Simulation summary

We ran r²SCAN+U on MnLa2LiO6 (R-3) and found that its maximum atomic magnetic moment μ_max is 2.54 μB, its μ0M is 0.20 T, its Fermi-level spin polarization magnitude is 100 % and its E(lowest non-FM order) − E(FM) is 33 meV per magnetic atom.
We ran r²SCAN on Na2RuOsO6 (P21/c) and found that its density is 6.72 g/cm^3, its signed distance to the hull of all other phases (positive above) is 7 meV atom⁻¹ and its energy of cohesion is 4.78 eV per atom.
When Ba2CoTaSe6 (Pnnm) is calculated with HSE, the calculated E_gap is 0.55 eV.
When MnBF5 (P-1) is calculated with r²SCAN+U, the ΔEf is -3.02 eV per atom.
We ran r²SCAN+U on Cs2NiO4 (C2/c) and found that its ΔEf is -1.12 eV per atom.
When LaNI (C2/m) is calculated with r²SCAN+rVV10, the ΔEf is -1.58 eV per atom.
When Hg5K2Cl12 (F-43m) is calculated with r²SCAN+rVV10, the magnetic moment is 0.00 μB/atom.
When Tb3InN (Pm-3m) is calculated with GGA-PBE (remark: 4f moments left out), the magnetic moment is 0.00 μB/atom.